Calculated properties

When a Ru atom (in C9H10O3Ru; bonded to 4 C and O, and to 2 Ru of the surface) of reacted tricarbonyl(2,3-dimethylbutadiene)ruthenium (split into C8H10O2Ru (on Ru) and CO (on Ru)) on uncovered (0001) face of ruthenium (coverage 0.99 per nm²) is calculated with r²SCAN on r²SCAN+rVV10 geometries (remark: other products may be lower), the Bader charge of Ru (ground state) is 0.64 e, the Bader charge of Ru (with the core hole, counting its charge) is 0.26 e and the adsorbate's gain of Bader electrons with the core hole (which overstates the charge transfer) is 1.04.